First-principles data

trigonal SrGaSnH (P3m1, #156); PET-OMAD-S (machine-learned potential) (remark: without LO-TO splitting); top optical phonon: 1174 cm-1